{"formula": "Sr atom inserted into amorphous Si2N2O", "case": "q = +2, ensemble mean over amorphous models, lowest-energy site in each", "xc": "r2SCAN", "remark": "this method missed its lab check; a learned potential made the glass; the guest binds to a flaw of the glass in some cells", "distance from Sr to its nearest atom [Å]": 2.40}